First-principles data

bare Ru(0001) versus amorphous Al2O3 with 7.2 OH per nm², initial uptake of tricarbonyl(trimethylenemethane)ruthenium after the inhibitor aniline (100 Pa; a layer with a one-molecule gap in each cell wherever it stays), precursor at 10 Pa; transition-state theory on r2SCAN+rVV10 (no better than guessing on published processes) (remark: this method missed its lab check on sticking probabilities; first steps on ideal surfaces, not a film's selectivity; one patch of a glass that a learned potential made; the limits are for a further step that takes 1 s or no time; the slab has a lower form; this approach missed its lab check on selectivity; uptake on Ru(0001) may be too high); lower limit of log10 of the uptake rate on Ru(0001) over that on Al2O3 (150 °C) 8.6; upper limit of log10 of the uptake rate on Ru(0001) over that on Al2O3 (150 °C) 10.9